DFT results

[r²SCAN] BCa₂Pt₆ [Fm-3m]: bulk modulus B0 = 171 GPa
[r2SCAN+U] stoppaniite (Be₃Fe₂O₁₈Si₆): bulk modulus B0 = 177 GPa
[r²SCAN] Os8Al4Ge3Si6 [C2/c]: bulk modulus B0 = 218 GPa
[r2SCAN+rVV10] Cu₈Ge₄LiMg₈Sn₄ [F-43m]: bulk modulus B0 = 79 GPa
[r²SCAN] CuOPY [P4/nmm]: bulk modulus B0 = 98 GPa
[r²SCAN] As₂HLa₂P₃Si₂ [P2₁]: bulk modulus B0 = 63 GPa
[r²SCAN] Au4Cd3Zn [P-3m1]: bulk modulus B0 = 100 GPa
[r²SCAN] DyNiSi [Pnma]: bulk modulus B0 = 118 GPa